First-principles data

Calculations on Zr2PtS2Se4 [P3m1] with HSE06 yield a calculated E_g (direct) of 1.413 eV. Calculations on CsRbCaCl4 [I4mm] ((001)-plane biaxial strain: +2.4%, cell clamped out of plane) with MS2 yield a calculated band gap of 5.50 eV. With HSE06, we obtain for AlAsO4 [F-43m] (remark: doubtful; without LO-TO splitting) a highest Γ-point phonon frequency of 1119 cm-1. With PBEsol, we obtain for NaCaLuH6 [P-6] (at 10 GPa) a wavenumber of the lowest-lying optical phonon at the Brillouin zone centre (negative if imaginary) of 92.52 cm-1.